Calculated properties

With GGA-PBEsol, we obtain for Hf_Lu in A-type lutetium(III) oxide (P-3m1, No. 164) ((0001)-oriented, in-plane biaxial strain of -1.5%, 1 of 12 sites doped) a lattice parameter a of 3.510 Å, a unit cell dimension c of 5.788 Å, an average distance from the impurity site to the 7 nearest atoms of 2.182 Å and a relative change in volume per atom of -0.437 %.
With SevenNet-l3i5 (machine-learned potential), we obtain for Ge_Ni× (next to 8 Ni and 4 Si) in tetragonal ordered Ni3Ge0.5Si0.5 (P4/mmm, No. 123) (32-site supercell, all Δμ = 0 relative to the elemental phases) a ΔEf of 0.57 eV.
With r²SCAN, we obtain for a (111)-oriented L12 PtFe3 surface (4.2-Å-thick slab) a work function Φ of 4.88 eV.
Calculations on orthorhombic ordered Hf0.75Zr0.25N (Pmmm, No. 47) with r²SCAN yield an electronic density of states near the Fermi level (within about 0.4 eV) of 0.292 states/eV per atom.
With PET-OMAD-S+D3(BJ) (machine-learned potential), we obtain for S_Se× in orthorhombic Hg2Zn2S3Se (Pmm2, No. 25) (32-site supercell, all Δμ = 0 relative to the elemental phases) a ΔEf of -0.40 eV.
Calculations on tetragonal ordered CdTe0.5S0.5 (P4/mmm, No. 123) with r²SCAN yield a V/N of 24.4 Å³/atom.
With GGA-PBE, we obtain for Se substituting for P (site 2 of 3) in Al4P3As (R3m) (1 in 12) a substitution energy of 0.60 eV.
Calculations on a (001)-oriented scheelite hafnium germanate surface (10.4-Å-thick slab) with LDA (remark: doubtful: it includes the strain energy of another functional's geometry) yield a surface energy σ of 1.55 J/m^2.
With MACE-MPA-0 (machine-learned potential), we obtain for a (001)-oriented β-zirconium monosilicide surface (13.2-Å-thick slab) a surface energy σ of 1.89 J/m^2.
Calculations on a (11-20)-oriented rhombohedral Al2GaIn2P5 surface (R3m, No. 160) (4.0-Å-thick slab) with HSE06+D3(BJ) yield a calculated band gap of 2.79 eV.
With PET-MAD-S 1.6+D3(BJ) (machine-learned potential), we obtain for monoclinic BiSbTe3 (P2_1/m, No. 11) a V/N of 34.1 Å³/atom.
Calculations on the (001) surface of orthorhombic NaO4Cl (Cmcm) (3.6 Å film) with PW91 yield a calculated minimum direct band gap of 6.091 eV.
Calculations on rhombohedral InSbSTe2 (R3m, No. 160) with PET-OMat-S+D3(BJ) (machine-learned potential) yield a formation energy from the elements of -0.23 eV/atom.
Calculations on the (11-20) surface of GaAlPSb (R3m) (8.3 Å film) with GGA-PBE yield a calculated band gap of 0.95 eV.
With r2SCAN+D3(BJ)-ATM, we obtain for a 2D sheet of monoclinic VWS4 (C2/m, No. 12) (4-layer-thick film) a cleavage energy of 0.38 J/m^2.
With r²SCAN, we obtain for N_O in tetragonal zinc monoxide (P4_2/mnm, No. 136) (1 out of 16) a net spin magnetisation per cell of 1 μ_B and a highest spin magnetic moment among all atomic sites of 0.362 μ_B.
With GGA-PBE, we obtain for a (10-10)-oriented trigonal ordered W0.5Mo0.5C surface (P-3m1, No. 164) (10.1-Å-thick slab) a mean nearest-neighbour (NN) spacing of 2.155 Å, a separation of the film's two opposite outermost atomic planes of 8.763 Å and a separation of the closest pair of atoms of 2.099 Å.
Calculations on a (010)-oriented orthorhombic dicalcium stannate surface (Pbam, No. 55) (9.7-Å-thick slab) with PBE+D3(BJ) (remark: doubtful: it includes the strain energy of another functional's geometry) yield a surface energy σ of 1.65 J/m^2.
Calculations on a (11-20)-oriented trigonal ZnCd2HgO4 surface (P3m1, No. 156) (6.9-Å-thick slab) with vdW-DF2 yield a conduction band minimum below the vacuum level of 5.12 eV.
Calculations on trigonal ordered Al0.5Ga0.5P (P3m1, No. 156) with GGA-PBE yield a V/N of 20.9 Å³/atom.
With GGA-PBE, we obtain for rhombohedral InAl3Ga4N8 (R-3m, No. 166) a me* of 0.30 mₑ.
Calculations on a (010) film of NiTi (about 10 Å thick) with GGA-PBEsol yield a work function Φ of 4.35 eV.
With optB86b-vdW, we obtain for I_i× in B1 sodium iodide (32-atom simulation cell, Na-rich chemical potentials) (remark: doubtful: it includes the strain energy of another functional's geometry) a ΔEf of 4.90 eV.
With r2SCAN+rVV10, we obtain for orthorhombic ReMo3Te8 (Pmm2, No. 25) an electronic density of states near the Fermi level (within about 0.4 eV) of 0.218 states/eV per atom.